{"compound": "splitting of Ir(C2H5)F5* into IrF5* + C2H5* on the mixed aluminum/iridium-terminated IrAl(110) surface", "method": "RPBE//rev-vdW-DF2", "remark": "only an estimate, as no saddle converged", "barrier height from the adsorbed reactant to the transition state [eV]": 1.23}
{"compound": "bond-scission step acac(ad) → CH3C(O)CHC(CH2)O(ad) + H(ad) on the Cu(111) facet", "system": "acac: acetylacetonate", "method": "r2SCAN+rVV10//rev-vdW-DF2", "remark": "the same calculation in rev-vdW-DF2 missed its lab check", "barrier height from the adsorbed reactant to the transition state [eV]": 1.05}